First-principles data

r2SCAN meta-GGA predicts that an O atom (bonded to 3 Ga; 3.86 Å from the defect) at interstitial H (charge +1; as a hydroxyl; nearest metals In at 2.6 Å, Ga at 2.6 Å, In at 3.0 Å, Ga at 3.0 Å and Zn at 3.5 Å) in InGaZnO<sub>4</sub> (amorphous, low density, 5.53 g/cm³) (remark: such values missed their lab check; a learned potential made the glass; includes a lasting rearrangement of the glass) has a quadrupole coupling C_Q of ¹⁷O of 4.79 MHz and a field-gradient asymmetry η of 0.69.